crystal; space group; system; method; magnetic moment per atom [Bohr magnetons per atom]
PdNi2; C2/c; -1.6% (010) biaxial strain; GGA-PBEsol; 0.58